DFT results

* SnPbAuCl₇ [P1]: r2SCAN density 4.499 g/cm³, mean distance to the nearest neighbour 2.512 Å, lattice constant a 4.324 Å, lattice constant b 6.485 Å, lattice constant c 11.06 Å, mean distance from the Cl site to its first shell of neighbours 2.853 Å
* CaCdCu₄ [F-43m]: PBEsol (remark: without LO-TO splitting) highest zone-center phonon frequency 260 cm⁻¹
* SrCaBiSbO₆ [R3]: r2SCAN density 6.377 g/cm³, mean distance to the nearest neighbour 2.110 Å, lattice constant a 5.942 Å, lattice constant c 14.16 Å, mean distance from Ca to its 6 nearest neighbours 2.439 Å, mean distance from Sr to its 6 nearest neighbours 2.656 Å
* WZr₂TiN₂ [Amm2]: MS0 calculated band gap 0.00 eV
* Al₃AsSb₂ [P3m1]: r2SCAN (remark: doubtful: two programs disagree under PBEsol) lattice thermal conductivity across the c axis at 300 K 41.25 W/(m K)
* NbMo₂Ru₉ [P-3m1]: SevenNet-0 (machine-learned potential) volume 14.7 Å³ per atom
* PbWO3 [Pm-3m]: LDA volume 12.5 Å³ per atom
* KBaP [F-43m]: PET-OMat-S (machine-learned potential) shear modulus (Hill average) 9.11 GPa, Young's modulus (Hill average) 24.08 GPa, elastic constant C11 43.85 GPa, elastic constant C12 11.95 GPa, elastic constant C44 6.14 GPa, Poisson's ratio (Hill average) 0.322